Computed values

Crystal & Space group & Functional & Result \\
\hline
BaLa2MnSe5 & No. 140 & r2SCAN+rVV10 & average Bader charge of Ba 1.51 e; average Bader charge of La 1.82 e; average Bader charge of Mn 1.07 e; average Bader charge of Se -1.24 e \\
Mn2Ga & No. 139 & r2SCAN & average Bader charge of Mn 0.23 e; average Bader charge of Ga -0.46 e \\
K3Fe2(PO4)3 & No. 15 & r2SCAN+U & average Bader charge of K 0.89 e; average Bader charge of Fe 2.00 e; average Bader charge of P 3.87 e; average Bader charge of O -1.52 e \\
V3CoRu2 & P4/mmm & r2SCAN & average Bader charge of V 1.04 e; average Bader charge of Co -0.80 e; average Bader charge of Ru -1.15 e \\
SrGeN2 & No. 61 & r2SCAN & average Bader charge of Sr 1.50 e; average Bader charge of Ge 1.99 e; average Bader charge of N -1.75 e \\
LaMgSn & No. 194 & r2SCAN & average Bader charge of La 1.17 e; average Bader charge of Mg 1.31 e; average Bader charge of Sn -2.47 e \\
BiBO3 & P21/c & r2SCAN & average Bader charge of Bi 2.05 e; average Bader charge of B 2.41 e; average Bader charge of O -1.49 e \\
KTl2CuCl5 & I4cm & r2SCAN+U+rVV10 & average Bader charge of K 0.89 e; average Bader charge of Tl 0.76 e; average Bader charge of Cu 0.94 e; average Bader charge of Cl -0.67 e \\
La2Mg4CoCu & Amm2 & r2SCAN & average Bader charge of La 0.97 e; average Bader charge of Mg 0.92 e; average Bader charge of Co -2.98 e; average Bader charge of Cu -2.63 e \\
PdVF6 & No. 2 & r2SCAN+U & average Bader charge of Pd 1.42 e; average Bader charge of V 2.45 e; average Bader charge of F -0.64 e \\
Sr2Ir4GaGe3 & No. 115 & r2SCAN & average Bader charge of Sr 1.41 e; average Bader charge of Ir -1.06 e; average Bader charge of Ga 0.55 e; average Bader charge of Ge 0.30 e \\
RaPdTeO6 & No. 149 & r2SCAN & average Bader charge of Ra 1.75 e; average Bader charge of Pd 1.51 e; average Bader charge of Te 3.36 e; average Bader charge of O -1.10 e \\